Calculated properties

- MoRh$_3$Al$_2$ (P4/mmm): DFT-LDA E$_{form}$ -0.78 eV atom⁻¹
- KBiTi$_2$O$_6$ (P4mm): DFT (PBEsol) E$_{form}$ -2.51 eV atom⁻¹
- ScTaO4 (C2/m): r2SCAN+D3(BJ)-ATM E$_{form}$ -3.47 eV atom⁻¹
- Ti$_2$CSn (R$\bar{3}$m): r2SCAN+SOC E$_{form}$ -0.79 eV atom⁻¹
- Hf2ZrNi (P4/mmm): DFT (PBEsol) E$_{form}$ -0.23 eV atom⁻¹
- NaBeAs (P-6m2): RPA@r2SCAN E$_{form}$ -0.53 eV atom⁻¹
- MgHg$_3$SeTe$_3$ (R3m): r2SCAN+SOC (remark: doubtful: it includes the strain energy of another functional's geometry) E$_{form}$ -0.45 eV atom⁻¹
- Na$_2$CdTe$_2$ (P3m1): SOGGA E$_{form}$ -0.62 eV atom⁻¹